With DFT (r2SCAN), we obtain for amorphous Ge24As7Se40Te29 (remark: a learned potential made the glass) a static dielectric constant of 13.877.
With DFT (r2SCAN), we obtain for non-crystalline B$_{48}$C$_{18}$H$_{18}$Si$_{16}$ (ρ = 1.914 g/cm³) (remark: a learned potential made the glass) a static dielectric constant of 10.913.